crystal; space group; case; theory; quadrupole coupling eQVzz/h of ⁶⁹Ga [MHz]; field-gradient asymmetry η; net spin on the atom (in its Voronoi cell) [electrons]; net p spin on the atom (in its PAW sphere) [electrons]; net d spin on the atom (in its PAW sphere) [electrons]
wurtzite gallium nitride; P6_3mc, No. 186; Ru_Ga, charge +2, spin 1/2, about Cs symmetry, nucleus: Ga with 4 N at 1.92 to 2.03 Å, 3.2 Å from the atom with the most spin, mean of 2 alike; DFT-HSE06; 27.8; 0.23; 0.003; 0.003; 0.001